Simulation summary

1. CHNHC* dissociation to CHNC* + H* at the (10-11) surface of ruthenium: harmonic transition-state theory on RPBE//rev-vdW-DF2 log10 of the forward rate coefficient in s⁻¹ at 200 °C 3.4, log10 of the forward rate coefficient in s⁻¹ at 300 °C 5.2, log10 of the forward rate coefficient in s⁻¹ at 400 °C 6.4, log10(k_rev/s⁻¹) at 300 °C, per site at unit coverages 3.4